Calculated properties

formula, space group, case, method, formation energy E_f [eV]
Hg3(BO3)2, R-3c, "neutral B vacancy, B-rich", r²SCAN+rVV10, 9.24
BaSr2GaO4F, I4/mcm, "neutral Sr vacancy (V_Sr), Sr-rich limit", DFT-r2SCAN, 8.62
La7Pd3, P63mc, "neutral Pd vacancy, Pd-rich", DFT-r2SCAN, 2.18